DFT results

| Compound | Symmetry | System | Method | Remark | Result | measured |
|---|---|---|---|---|---|---|
| (3-1-20) Co surface | P63/mmc, #194 | miscut from (10-10), no reconstruction, short first interlayer spacing on the terrace, second-lowest-energy step-edge termination (PBEsol), minimum coordination number 5 at Co | r²SCAN+rVV10 on rescaled PBEsol geometries | not checked against measurements; a single point with large forces left, so relaxing it would change the energy | E_surf 3.15 J/m² | Co (Fm-3m): mean surface energy = 1.95 J/m² (solid at melting point) |
| c-CeO2(100) (fluorite, Fm-3m, free-standing slab, 6 cation layers) | - | 1 O replaced by 2 F apiece on each surface per 29 Å² cell | PBEsol on r²SCAN+rVV10 geometries | not checked against measurements | E_surf (mean of both faces, relative to the crystal and free HF and H2O at 0 K) 0.27 J/m²; energy relative to the bulk cubic (fluorite, Fm-3m) phase and free HF and H2O at 0 K 83.3 meV per cation; ΔE per O → 2 F exchange vs. the bare slab (HF in, H2O out, negative if favorable) -2.512 eV; abs(E_vac(top face) − E_vac(bottom face)) 0.01 eV | - |
| a free-standing (010) film of 6 cation layers cut from non-polar orthorhombic (Pbcn) HfO2 | - | indexed on a 4.9 × 5.7 × 5.2 Å cell, with 2 H2O taken up on each face per 25 Å² cell | PBEsol on r²SCAN+rVV10 geometries | the same calculation in r2SCAN+rVV10 missed its lab check; it may have no barrier to the lower form; only metastable | E_surf (mean of both faces, relative to the crystal and free H2O at 0 K) -0.22 J/m²; reaction energy per H2O taken up by the bare film (negative if exothermic) -1.304 eV | - |
| Pbcn Hf0.5Zr0.5O2 (011) slab in vacuum (8 cation layers) | - | hkl relative to a 4.9 Å × 5.7 Å × 5.2 Å cell, alternating Hf and Zr cation planes, each surface covered with 2 H2O per 38 Å² cell | r²SCAN+rVV10 | this method missed its lab check; it may have no barrier to the lower form; only metastable | E_surf (mean of both faces, relative to the crystal and free H2O at 0 K) 0.44 J/m²; reaction energy per H2O taken up by the bare film (negative if exothermic) -1.793 eV | - |
| isolated slab of 10 cation layers cleaved from bulk rutile GeO2 (P42/mnm) along the (001) plane | - | cell: 2×2, cell area: 78 Å², H2O uptake: 4 per face per cell | LDA on r²SCAN+rVV10 geometries | the same calculation in r2SCAN+rVV10 missed its lab check | E_surf (mean of both faces, relative to the crystal and free H2O at 0 K) 0.44 J/m²; reaction energy per H2O taken up by the bare film (negative if exothermic) -2.497 eV | - |
| W | Im-3m | (855) surface, unreconstructed, vicinal to (211) | RPBE on rescaled PBEsol geometries | not checked against measurements | E_surf 3.39 J/m² | W (Im-3m): mean surface energy = 2.9 J/m² (crystal-vapor) |
| a free-standing (111) film of 5 cation layers cut from cubic (Fm-3m) ZrO2 | - | at +3% biaxial strain, bare, held to its symmetry | LDA on r²SCAN+rVV10 geometries | not checked against measurements; keeps its phase only while its symmetry is held | E_surf (mean of both faces, relative to the equally strained crystal) 1.49 J/m²; energy with respect to strain-free monoclinic bulk (P21/c) 624.6 meV per cation; abs(E_vac(top face) − E_vac(bottom face)) 0.00 eV | - |